Calculated properties

When a (110)-oriented slab of Ti₄RhAg intermetallic (around 8 angstroms thick, outermost rhodium swapped out for gold) is calculated with r²SCAN, the vacuum work function is 4.06 eV.
We ran rMS-RPBEl on A15 PdV₃ [#223] and found that its DOS within ~0.4 eV of E_F is 1.287 states/eV per atom.
When a neutral missing Au atom (v_Au) (7-fold site) in orthorhombic BaCa₂Au₂ intermetallic [#36] (30-atom supercell, referenced to the pure elements) is calculated with MS2 (remark: doubtful: it includes the strain energy of another functional's geometry), the E_f is 1.28 eV.
When Cd on the Ca site (Cd_Ca) in orthorhombic CaScNi₂Al₄ intermetallic [#38] (substituted fraction x = 1/4) is calculated with HSE12, the DOS within ~0.4 eV of E_F is 0.330 states/eV per atom.
We ran r2SCAN+SOC on a neutral missing Te atom (v_Te) (next to 1 Cd and 5 Sn) in tetragonal cadmium tin telluride CdSn₄Te₅ [#139] (50-atom supercell, referenced to the pure elements) (remark: doubtful: it includes the strain energy of another functional's geometry) and found that its E_f is 2.18 eV.
When Ru on the Pd site (Ru_Pd) in L12 FePd₃ (substituted fraction x = 1/24) is calculated with r²SCAN (remark: doubtful), the net spin magnetic moment per cell is 36.54 μB.
We ran PBEsol+SOC on the (1 0 0) face of tetragonal VCo₃Ni₄ intermetallic [#139] (t_film = 3.4 Å) (remark: doubtful) and found that its magnetic moment is 0.66 μ_B/atom.
We ran TM on tetragonal AlGa₂InRu₈Sc₄ [#139] (remark: doubtful: it includes the strain energy of another functional's geometry) and found that its formation energy is -0.41 eV/atom.